formula  symmetry  system  observed  method  remark  calculated band-gap energy [eV]
InScO3  R3c  -  -  PBE0  -  4.9
Pt5S7Se3  P3m1  P3m1 order with 20% unlike pairs  -  rev-vdW-DF2  -  0.0
AgIn  P3m1, trigonal  biaxially strained by +0.8% in the (0001) plane  -  DFT-LDA  -  0.0
NiAs-type CrTe  -  uniaxial ε_[11-20] = +2%, ε⊥ = 0  unstrained CrTe (B8_1 (NiAs type), P63/mmc): band gap 0 eV (metallic, no gap)  HSE06 hybrid DFT  -  0.0
ZrWNi  Imma  no spin  -  DFT (PBE)  -  0.0
Al3P2As  P3m1  +1.5% uniaxial strain along [0001], other dimensions held  -  PBE0  -  2.7
zinc-blende GaN  F-43m, cubic  -  band gap 3.23 eV (cubic, 300 K)  DFT (PBEsol)  -  1.7
TiCr3N4  Pm-3m, cubic  -  -  AM05  -  0.0
TiNb5W2C4  Pm, monoclinic  -0.8% strain applied along the [001] axis  -  DFT (PBE)  -  0.0
ordered Sr0.5Ba0.5HfO3  P4/mmm, tetragonal  -  -  r2SCAN meta-GGA  -  4.3
ordered Hf0.5Zr0.5O2  P-4m2, tetragonal  biaxially strained by -1.2% in the (001) plane  -  HSE06 hybrid DFT  -  6.0
B6As  R-3m  -  band gap 3.2 eV  DFT (PBE)  -  2.6
ScNbC2  R-3m, rhombohedral  (0001)-plane biaxial strain: +1%, cell clamped out of plane  -  AM05  -  0.0
HfSn2GeO8  Pmmm, orthorhombic  biaxially strained by +1.6% in the (100) plane  -  PBE0@PBE  -  3.6
Cs2ZnSeSO6  R3m, rhombohedral  -  -  PBE+D3(BJ)  -  3.4
WMo3S8  Pmm2  -0.75% biaxial strain in the (010) plane  -  GFN1-xTB (tight binding)  doubtful: it relaxed to a cell whose proportions differ from the given one's by over 8%  1.2
Ga2Al2GeO8  C2/m  at 6 GPa  -  HSE06@PBE  -  5.2
ε-Bi2O3  -  biaxially strained by -0.5% in the (100) plane  unstrained Bi2O3 (α, monoclinic, P21/c): band gap 2.85 eV  HSE06@PBE  -  3.3
CdZn5O6  P3m1  at 16 GPa  -  DFT (PBE)  -  0.2
NbZrC2  R-3m  on the lattice of HfZrC2  -  DFT (PBE)  -  0.0
AlTaO4  C2/m  -2% biaxial strain in the (001) plane  -  HSE06@PBE  -  6.0
MoS2  -  two-dimensional (2D) nanosheet  -  HSE06 hybrid DFT  -  2.3
TiRu2Ag  Fm-3m, cubic  -  -  DFT (PBEsol)  -  0.0
HfTiVN3  I4mm  -  -  r2SCAN+rVV10  -  0.0